Calculated properties

TM run on Al₄N₃P (P3m1), at 3 GPa finished: D(E) averaged from about 0.2 eV below to about 0.2 eV above EF = 0.078 states/eV per atom
HSE06 run on RhFe₂ (Fd3̄m) (remark: doubtful) finished: wavenumber of the lowest-lying optical phonon at the Brillouin zone centre (negative if imaginary) = -56.94 cm^-1
PET-MAD-S 1.6 (machine-learned potential) run on Fr6Te2SeS (P3) finished: atomic volume = 47 Å³ per atom
r2SCAN run on Ti₂S (P6₃/mmc) (remark: doubtful) finished: room-temperature resistivity = 96 μΩ·cm; vs observed: Ti2S (Pnnm): resistivity 300 μΩ cm (293 K)
HSEsol run on AuPdTi (I4mm), -0.5% biaxial strain in the (110) plane finished: computed band-gap energy = 0.0 eV
HSE06 run on IrVZr (Imma) (remark: doubtful: it includes the strain energy of another functional's geometry) finished: ΔEf = -0.8 eV atom⁻¹
PET-OMAD-S (machine-learned potential) run on AlB2-type hafnium diboride, -1% uniaxial strain along [1-100] finished: wavenumber of the lowest-lying optical phonon at the Brillouin zone centre (negative if imaginary) = 411.7 cm^-1
MACE-MPA-0 (machine-learned potential) run on MgBi2ZrO6 (R-3) finished: incompressibility = 90 GPa